Calculated properties

- In2STe2 in Imm2, (100) surface, 8.7 Å film: HSE theoretical band gap 2.28 eV
- Ti5NbRu6 in Immm, no. 71, (001) facet, 13.0-Å-thick slab: r²SCAN work function 4.52 eV